Within DFT (PBEsol), MnFe₂ (Cmcm) is found to have a bulk modulus of 323 GPa. BaSr₅SSe₃Te₂ (Cm) was studied in DFT (PBEsol), where its bulk modulus equals 41 GPa. Within PET-MAD-S 1.6 (machine-learned potential), RbCd₅ (P6/mmm) is found to have a bulk modulus of 31 GPa. Within hybrid DFT (HSE06), Pt₃IrSi₂ (P4̄m2) is found to have a bulk modulus of 250 GPa. Within BEEF-vdW, AuGeP (R3m) is found to have a bulk modulus of 64 GPa. Ti₃MgC (Pm3̄m) was studied in DFT-LDA, where its bulk modulus equals 149 GPa. Mg₃ZnSi₄O₁₂ (C2) was studied in SevenNet-0 (machine-learned potential), where its bulk modulus equals 101 GPa. Within DFT (PBEsol), MgCdSeS (Cc) is found to have a bulk modulus of 54 GPa. SrCu₂ (I4₁/amd) was studied in hybrid DFT (HSE06), where its bulk modulus equals 43 GPa. InGa₂Al₃P₆ (P4̄m2) was studied in PET-OMAD-S (machine-learned potential), where its bulk modulus equals 78 GPa. Within PET-MAD-S 1.6 (machine-learned potential), W₂AuPd₃ (Pmm2) is found to have a bulk modulus of 232 GPa. Within HSEsol, Nb₅Fe (P4/mmm) is found to have a bulk modulus of 175 GPa. Zr₂TiS₃H₃I₃ (Cm) was studied in MACE-MPA-0+D3(BJ) (machine-learned potential), where its bulk modulus equals 45 GPa. TaVCrRu (P4mm) was studied in DFT (PBEsol), where its bulk modulus equals 258 GPa. Pb₃SnSe₃Te (R3m) was studied in DFT (PBEsol), where its bulk modulus equals 51 GPa. Within hybrid DFT (HSE06), Ni3AuIn4 (Im-3m) is found to have a bulk modulus of 122 GPa.